Simulation summary

Formula; Space group; Case; Method; Remark; Result
Sc2CS; R3m, No. 160; -; r²SCAN; -; heat of formation -1.5 eV/atom
A15 Fe; -; +2.4% (001) biaxial strain, out-of-plane dimension fixed; MEAM (force field); without LO-TO splitting; top zone-centre optical mode 371 cm^-1
Ga2B2N2SbAs; Cm, No. 8; -; r2SCAN+SOC; -; density of states N(E) averaged over approximately E_F ± 0.2 eV 0.064 states/eV per atom
PbLaAuSeTe2; Cmcm; -; r²SCAN; -; calculated E_g (direct) 1.047 eV
η-Ti3N2; -; -; r²SCAN; -; volume 11 A^3/atom
Cu2MgSiS4; I-42m; -; r²SCAN; -; "elastic tensor component C33 101.0 GPa; elastic tensor component C44 44.50 GPa; Poisson's ratio (Voigt–Reuss–Hill average) 0.324; longitudinal wave speed c_L in a polycrystal 6.027 km s⁻¹; polycrystalline transverse sound velocity 3.077 km s⁻¹; Debye temperature (elastic) 387.8 K"
CdCaSrAsSb; Cmc21, No. 36; uniaxial [100] strain of +1%; MS0; -; volume 30 A^3/atom
Zn4HgS2Se3; R3m, No. 160; -; MACE-MPA-0 (machine-learned potential); -; "Hill shear modulus 23.67 GPa; Young's modulus (Voigt–Reuss–Hill average) 62.32 GPa; elastic tensor component C11 93.88 GPa; elastic tensor component C12 39.43 GPa; elastic tensor component C13 33.15 GPa; elastic tensor component C33 110.2 GPa"
B2AsSb; R3m; -; DFT-LDA; -; volume 15 A^3/atom
IrAlLi2O4; P2/m, No. 10; ε_biax = -2% in the (100) plane; GGA-PBEsol; without LO-TO splitting; top zone-centre optical mode 625 cm^-1
Ta3RuN4; P-3m1; -; PET-MAD-S 1.6 (machine-learned potential); -; heat of formation -0.8 eV/atom
PbGeO4; P21/c; -; DFT-LDA; doubtful: the gap is so narrow that the bands may be crossed or inverted; calculated bandgap 0.1 eV